Ta-Ir-Pd compound Ta5Ir4Pd (space group #123)
functional: revTPSS
density of states N(E) averaged over approximately EF ± 0.2 eV: 0.728 states/eV per atom

CdAs2 (cadmium diarsenide) (space group #98), +2% (110) biaxial strain, out-of-plane dimension fixed
functional: PBEsol
absorption edge at α = 10 μm⁻¹: 1.474 eV
spectral reflectance at 589 nm: 51.05 %
n(589 nm): 5.104
optical extinction coefficient at a wavelength of 589 nm: 2.109
n(193 nm): 1.083
optical extinction coefficient at a wavelength of 193 nm: 2.231

Ba8Cd3Cu3Zn2 (space group P1)
functional: LDA
remark: doubtful: it includes the strain energy of another functional's geometry
heat of formation: 0.03 eV atom⁻¹

Sr2Bi2S7 (strontium bismuth sulfide) (space group #74), at p = 8 GPa
functional: r2SCAN+rVV10
remark: doubtful
density of states N(E) averaged over approximately EF ± 0.4 eV: 0.264 states/eV per atom

PtSnS2Te2 (space group #44)
functional: WC
density of states N(E) averaged over approximately EF ± 0.4 eV: 0.242 states/eV per atom

Cs3VO4 (space group Imm2)
functional: PET-MAD-S 1.6+D3(BJ) (machine-learned potential)
volume per atom: 23.3 Å³ per atom

LuScMn4C4 (lutetium scandium manganese carbide) (space group #22), +1.2% biaxial strain parallel to (001)
functional: PBEsol
calculated VBM–CBM gap: 0.00 eV

ordered NbSe0.5S0.5 (space group #42)
functional: OFR2
density of states N(E) averaged over approximately EF ± 0.4 eV: 0.677 states/eV per atom

Y3Sc2GaN6 (space group Pmm2)
functional: LDA
calculated minimum direct band gap: 0.274 eV

MnTe2 (manganese ditelluride) (space group #12)
functional: rev-vdW-DF2
net spin moment: 0.95 μ_B/atom

Mg2NiO3 (magnesium nickel oxide) (space group #71)
functional: TM
net spin moment: 0.00 μ_B/atom

Nd2MnReGa2 (space group P-4m2)
functional: PET-OMat-S (machine-learned potential)
volume per atom: 21.9 Å³ per atom